Calculated properties

Q: What does SG4 give for B2 GaCo (space group No. 221) (uniaxial strain ∥ [001]: +1%) (remark: doubtful: the average over energy may be far from the value at the Fermi level itself, and can even change the other way)?
A: The DOS near E_F (about ±0.2 eV) is 0.674 states/eV per atom and the Fermi-surface average of v_F is 2.703 10⁵ m/s.

Q: What does PBEsol+D3(BJ) give for TlKGe (space group No. 187)?
A: The DOS near E_F (about ±0.2 eV) is 0.171 states/eV per atom and the Fermi-surface average of v_F is 3.534 10⁵ m/s.

Q: What does HSE give for TiSc₄N₄ (space group No. 87)?
A: The DOS near E_F (about ±0.2 eV) is 0.326 states/eV per atom.

Q: What does BEEF-vdW give for BaTeSe2 (space group P4mm) (remark: doubtful: the k-points may have missed a band edge, or a crossing of bands)?
A: The DOS near E_F (about ±0.2 eV) is 0.032 states/eV per atom.